Within DFT-LDA, SrCaPt3Cu [No. 160] is found to have a DOS near EF (about ±0.4 eV) of 0.474 states/eV per atom.

Ta6NiPt [Pm-3] was studied in DFT-LDA (remark: doubtful: the average over energy may be far from the value at the Fermi level itself, and can even change the other way), where its DOS near EF (about ±0.4 eV) equals 0.972 states/eV per atom.